Q: What does hybrid DFT (HSE06) give for the (Zr_Si–Cuᵢ) defect complex in low quartz (SiO₂) (charge 0, spin 1/2, about C1 symmetry, nucleus: Cu with 3 O at 2.13 to 2.44 Å and 1 Zr at 2.61 Å, part of the defect and with the most spin) (remark: transition-metal guests' couplings missed their lab check; this charge is never the stable one; the orbital term is left out, and may be large)?
A: The anisotropic part (A∥ − A_iso)/2 of the ⁶³Cu hyperfine interaction is 27.7 MHz.